Calculated properties

ZnSiN$_{2}$ in P3m1 by RPBE (remark: doubtful: it includes the strain energy of another functional's geometry) => formation energy from the elements -0.3 eV per atom
InGaN$_{2}$ in R$\bar{3}$m by GGA-PBE => formation energy from the elements 0.2 eV per atom
YInB$_{2}$N$_{4}$ in R3m by WC (remark: doubtful: it includes the strain energy of another functional's geometry) => formation energy from the elements 0.1 eV per atom
BaSrPb$_{2}$O$_{6}$ in Pmma, Pmma order with 33% unlike pairs by r²SCAN => formation energy from the elements -1.9 eV per atom
MoP in P-6m2 by WC => formation energy from the elements -0.7 eV per atom
NbSiC2 in P63mc by DFT-LDA => formation energy from the elements 0.1 eV per atom
Rb$_{2}$CdHfTe$_{4}$ in P$\bar{6}$m2 by SCAN (remark: doubtful: it includes the strain energy of another functional's geometry) => formation energy from the elements -0.6 eV per atom
Ti$_{2}$NbCo$_{8}$Cu in Pmm2 by MACE-MPA-0 (machine-learned potential) => formation energy from the elements -0.2 eV per atom
BaZrTe$_{3}$ in P6$_{3}$/mmc by GGA-PBE => formation energy from the elements -1.2 eV per atom
Pd$_{3}$TeSe$_{5}$ in P3m1 by PBE+D3(BJ) => formation energy from the elements -0.3 eV per atom
GaBAl2N4 in P3m1 by GGA-PBEsol => formation energy from the elements -1.0 eV per atom
Pb2ZrTiO6 in P4mm by r²SCAN => formation energy from the elements -2.7 eV per atom
In2Ga2SiO8 in C2/m by GGA-PBEsol => formation energy from the elements -2.0 eV per atom
ScInGa2S6 in P-3m1 by r²SCAN => formation energy from the elements -1.0 eV per atom
La$_{2}$ScAlO$_{6}$ in P4/mmm by GGA-PBE (remark: doubtful: it includes the strain energy of another functional's geometry) => formation energy from the elements -3.3 eV per atom
rock-salt ScN in Fm$\bar{3}$m by DFT-LDA => formation energy from the elements -2.3 eV per atom; vs experimental value: formation enthalpy -75 kcal/mol, or -1.63 eV/atom (298 K)
CdPbSSe in P3m1 by GGA-PBE => formation energy from the elements -0.5 eV per atom
Mo$_{3}$AgS$_{3}$ in P6$_{3}$/m by PET-MAD-S 1.6 (machine-learned potential) => formation energy from the elements -0.5 eV per atom
Ti$_{3}$GeO$_{8}$ in C2 by GGA-PBEsol => formation energy from the elements -2.7 eV per atom
Cs$_{2}$CoS$_{2}$ in Ibam by GGA-PBEsol => formation energy from the elements -0.8 eV per atom
ZnGeN2 in P-6m2 by r²SCAN (remark: doubtful: it includes the strain energy of another functional's geometry) => formation energy from the elements 0.7 eV per atom
LiAgIn$_{2}$Se$_{4}$ in I$\bar{4}$ by GGA-PBE => formation energy from the elements -0.7 eV per atom
BiSb$_{3}$SeTe$_{5}$ in Cm by r²SCAN+D3(BJ) (remark: doubtful: it includes the strain energy of another functional's geometry) => formation energy from the elements -0.1 eV per atom
In2BAs3 in Imm2 by MACE-MPA-0 (machine-learned potential) => formation energy from the elements 0.0 eV per atom
Au$_{3}$Cu$_{3}$Sn$_{2}$ in Pmm2 by GGA-PBEsol => formation energy from the elements 0.0 eV per atom
Pb$_{6}$S$_{3}$SeTe$_{2}$ in C2/m by r²SCAN (remark: doubtful: it includes the strain energy of another functional's geometry) => formation energy from the elements -0.6 eV per atom
HgZnSeTe in R3m by MACE-MPA-0+D3(BJ) (machine-learned potential) => formation energy from the elements -0.3 eV per atom
B$_{2}$NSb in R3m by GGA-PBEsol (remark: doubtful: it includes the strain energy of another functional's geometry) => formation energy from the elements 0.6 eV per atom
ZrNiSi$_{2}$ in Pmn2$_{1}$ by GGA-PBE => formation energy from the elements -0.6 eV per atom
Ni4CuSn5 in P4/m by vdW-DF => formation energy from the elements 0.2 eV per atom
HfTeSe in P3m1 by rev-vdW-DF2 => formation energy from the elements -1.1 eV per atom
BaBe$_{3}$O$_{4}$ in P$\bar{6}$2c by revPBE => formation energy from the elements -2.6 eV per atom